GGA-PBEsol gives a free-standing 2D crystal of niobium diselenide a D(E) averaged from about 0.2 eV below to about 0.2 eV above EF of 0.866 states/eV per atom.

SCAN gives Co3Fe intermetallic in Pm-3m, cubic a D(E) averaged from about 0.2 eV below to about 0.2 eV above EF of 0.578 states/eV per atom, an electron spin polarization in an energy window around EF of -57.14 % and a maximum local spin moment of 2.856 μ_B.

vdW-DF-cx predicts that Nb2CIn MAX phase has a D(E) averaged from about 0.2 eV below to about 0.2 eV above EF of 0.449 states/eV per atom.

r²SCAN predicts that AuTe2I in Pmma, orthorhombic ((001)-plane biaxial strain: +2.4%) (remark: doubtful) has a D(E) averaged from about 0.2 eV below to about 0.2 eV above EF of 0.117 states/eV per atom.

vdW-DF-C09 predicts that ilmenite TiFeO3 ((0001)-plane biaxial strain: +1%) has a D(E) averaged from about 0.2 eV below to about 0.2 eV above EF of 0.451 states/eV per atom, an electron spin polarization in an energy window around EF of -100 % and a maximum local spin moment of 3.602 μ_B. As measured, unstrained TiFeO3 (R-3) has an ordered moment of 4 μB (for Fe, approximate, neutron diffraction).

WC gives NbWCrN3 in P3m1 (remark: not the ground state; doubtful) a D(E) averaged from about 0.2 eV below to about 0.2 eV above EF of 0.614 states/eV per atom.

GGA-PBE predicts that the hafnium nickel silicide HfNiSi4 in Amm2, orthorhombic (under 4 GPa pressure) has a D(E) averaged from about 0.2 eV below to about 0.2 eV above EF of 0.543 states/eV per atom.

GGA-PBEsol predicts that LaIn2Sn intermetallic in P4/mmm, tetragonal ((110)-plane biaxial strain: +1%) (remark: doubtful: the k-mesh, or the interpolation on it, may be too coarse) has a D(E) averaged from about 0.2 eV below to about 0.2 eV above EF of 0.629 states/eV per atom and a Fermi velocity averaged over the Fermi surface of 4.824 10⁵ m/s.

revPBE gives NaBi in P4/mmm a D(E) averaged from about 0.2 eV below to about 0.2 eV above EF of 0.391 states/eV per atom and a Fermi velocity averaged over the Fermi surface of 9.842 10⁵ m/s.

GGA-PBEsol predicts that PtAg4 intermetallic in Im-3m, cubic has a D(E) averaged from about 0.2 eV below to about 0.2 eV above EF of 0.266 states/eV per atom.

GGA-PBEsol gives half-Heusler TiRuSb in F-43m, cubic a D(E) averaged from about 0.2 eV below to about 0.2 eV above EF of 1.453 states/eV per atom, a Fermi velocity averaged over the Fermi surface of 2.316 10⁵ m/s, a polarization-averaged intraband plasma energy of 3.741 eV and a ρ × λ (directional average) of 9.490 10⁻¹⁶ Ω m².

GGA-PBE predicts that the cobalt palladium germanide CoPdGe2 in P21, monoclinic ((001)-plane biaxial strain: -3%) has a D(E) averaged from about 0.2 eV below to about 0.2 eV above EF of 0.512 states/eV per atom.

GGA-PBE gives C15 TaV2 in Fd-3m, cubic (+1.5% [001] uniaxial strain) (remark: doubtful: the average over energy may be far from the value at the Fermi level itself, and can even change the other way) a D(E) averaged from about 0.2 eV below to about 0.2 eV above EF of 1.353 states/eV per atom.

GGA-PBEsol gives AlCoNi intermetallic in I4mm, tetragonal a D(E) averaged from about 0.2 eV below to about 0.2 eV above EF of 1.353 states/eV per atom, a Fermi velocity averaged over the Fermi surface of 1.935 10⁵ m/s, an electron spin polarization in an energy window around EF of -54.29 % and a maximum local spin moment of 0.603 μ_B.

GGA-PBEsol predicts that manganese(II) oxide in P42/mmc, tetragonal (remark: not the ground state) has a D(E) averaged from about 0.2 eV below to about 0.2 eV above EF of 0.539 states/eV per atom, a Fermi velocity averaged over the Fermi surface of 2.591 10⁵ m/s, an electron spin polarization in an energy window around EF of -23.35 % and a maximum local spin moment of 3.123 μ_B. Experimentally, MnO (Fm-3m) has an ordered moment of 4.79 μB (for Mn).

r²SCAN predicts that the zirconium tungsten titanium silicide ZrW2TiSi4 in Pmm2, orthorhombic has a D(E) averaged from about 0.2 eV below to about 0.2 eV above EF of 0.384 states/eV per atom.